* a-GaZnO (Ga:Zn = 1:1), Zn atom (bonded to 4 O; 3.80 Å from the defect) at an O vacancy holding two H (charge +2; as one H on metal and a hydroxyl; the missing O was bonded to 2 Ga and 1 Zn; nearest metals Zn at 1.7 Å, Ga at 1.8 Å, Ga at 3.0 Å, Ga at 3.1 Å and Ga at 3.6 Å): r²SCAN (remark: such values missed their lab check; a learned potential made the glass; includes a lasting rearrangement of the glass) ⁶⁷Zn quadrupolar coupling constant C_Q 15.1 MHz, quadrupolar asymmetry 0.15
* the reaction SiH3CH3* → CH3* + SiH3* on Si-terminated tetragonal MoSi2(112) precovered with 5.6 I per nm², 1.24 nm² cell: optB88-vdW//rev-vdW-DF2 (remark: the same calculation in rev-vdW-DF2 missed its lab check on clean surfaces' barriers; the barrier may be far too high, as the path may not begin at the reactant's lowest pose; the surface itself rearranges; the layer rearranges into a higher form than its reference, and a lower one may exist; the search may have missed a lower arrangement of the layer; the clean surface was searched harder than the layer; it binds differently on the clean surface) ΔE<sub>TS</sub> relative to the clean surface (gas-phase reference for both) 1.03 eV
* Cl-modified a-InGaZnO<sub>4</sub> (O → 2 Cl, 0.9 per nm²), initially bare, recoil ejection of ZnCl from the surface, Zn at z<sub>top</sub> − 1.37 Å (z<sub>top</sub> = highest atom), ZnCl kicked as one unit along the outward normal with its shared ligands, bonded to the surface via 2 Zn-O, 1 Zn-Cl and 1 Cl-Zn, A = 1.16 nm², T = 0 K, 12.04 eV recoil, single trajectory: r2SCAN molecular dynamics (remark: a learned potential made the glass) ΔPE at 10.55 fs 0.68 eV, ΔPE at 22.09 fs 1.65 eV, ΔPE at 34.09 fs 2.64 eV, ΔPE at 47.01 fs 3.65 eV, ΔPE at 61.13 fs 4.49 eV, ΔPE at 75.32 fs 4.94 eV
* an O vacancy with 2 N in place of 2 O beside it near the interface of amorphous HfO2 on monolayer WS2, 1.1 Å into the amorphous HfO2 from interface 1: HSE06+D3(BJ) (remark: one site in one model; involves a charge at which two N have bonded as N2 or its anion) spin-only total magnetic moment of the supercell, charge state +2 0.00 μ_B
* Ga<sub>2</sub>O<sub>3</sub> analogue of monolayer α-In<sub>2</sub>Se<sub>3</sub>, in a form that is polar, but stacked as AbBaC, on the polar form's lattice: r²SCAN (remark: not checked against measurements) total energy referenced to the polar state 2.24 meV per 5-atom cell
* reaction Sc(MeCp)3(g) + 1/2 Si2H6(g) → ScSi(s) + 3 cyclo[C(CH2)CHCHCHCH](g) + 3 H2(g): RPBE//rev-vdW-DF2 (remark: this method missed its lab check, putting depositions too far uphill) electronic energy of reaction 4.40 eV, Δ<sub>r</sub>G at 200 °C, p<sub>i</sub> = 1 bar for every gas 0.97 eV, Δ<sub>r</sub>G at 300 °C, p<sub>i</sub> = 1 bar for every gas 0.37 eV, Δ<sub>r</sub>G at 400 °C, p<sub>i</sub> = 1 bar for every gas -0.24 eV
* α-quartz SiO2 (P3221), Zr on Si's site next to interstitial Li, net spin 0 μB at charge +1 and 1 μB at charge 0: HISS (remark: this method missed its lab check) (+/0) thermodynamic transition level above the valence band edge 6.80 eV, (+/0) thermodynamic transition level below the conduction band edge 2.18 eV
* hydroxylated α-Al2O3(0001), with 15.3 bridging OH per nm², band of the C-C stretch of CH bonded to two C (the higher in wavenumber of 2 such; one mode per cell) at the reacting site after the step O-H* + Hf(MeCp)2Me(OMe) → O-Hf(MeCp)2(OMe)* + CH4, 1.4 nm² cell: r2SCAN+rVV10 (remark: the product may have lower forms) proportion of the band due to the named motion 61 %
* (100)-oriented TiN with 8.4 × 10¹⁴ oxygen atoms/cm² added to its bare surface, recoil ejection of TiO4 from the surface, TiO<sub>4</sub> with its shared ligands kicked outward normal to the surface, its Ti bonded to 1 surface N atoms and its O atoms making 4 bonds to surface Ti, Ti 0.25 Å under the uppermost atom, 0.71 nm², 0 K: r2SCAN+rVV10 on r2SCAN geometries (remark: not checked against measurements) energy to remove a neutral TiO<sub>4</sub> fragment to infinity without any relaxation 22.55 eV
* niobium disilicide (NbSi<sub>2</sub>) (#180), K diffusing by the vacancy mechanism, replacing silicon, with a silicon-site vacancy as its partner: r²SCAN (remark: not checked against measurements) vacancy–solute binding energy, positive for attraction 2.18 eV
* gaseous MnEt(CO)4⁺, doublet, cation of: tetracarbonyl(ethyl)manganese: PBE0-D3(BJ)//ωB97X-D3(BJ) electronic spin-state splitting E<sub>quartet</sub> − E<sub>doublet</sub> 0.70 eV
* titanium aluminum carbide (Ti<sub>2</sub>AlC) (#194), Li-on-Ti substitution: optB86b-vdW on r2SCAN geometries (remark: not checked against measurements; a structure wasn't relaxed in its final electronic state) solution energy of Li relative to bulk Li and bulk Ti 2.94 eV